First-principles data

beta-quartz silica was studied in PET-MAD-S 1.6 (machine-learned potential), where its total-energy difference E − E_P6322 equals -0.50 meV atom⁻¹.